Calculated properties

HISS run on oxygen atom at a regular site near the amorphous HfO2/amorphous InGaZnO4 interface, 6.5 Å into the amorphous InGaZnO4 from interface 2, total charge +1, reaction: O-H → H on another O, sought towards the channel's middle (remark: one path at one site in one model; not checked against measurements) finished: ETS − EIS = 0.41 eV, back-reaction barrier, Eb,rev = 0.91 eV, reaction energy, ΔE = -0.49 eV
r²SCAN+rVV10 run on Ga dangling bond (back-bonds to two As and one O) near Al2O3 on In0.5Ga0.5As(001) with a cation-terminated surface, 0.5 Å into the In0.5Ga0.5As from interface 1, the upper cation-terminated (001) face of In0.5Ga0.5As against Al2O3, total charge 0, reaction: Ga• + H2O → Ga-OH + H (remark: one path at one site in one model; the released atom ends up bonded, not free; the reactants have a lower arrangement; not checked against measurements) finished: ETS − EIS = 0.94 eV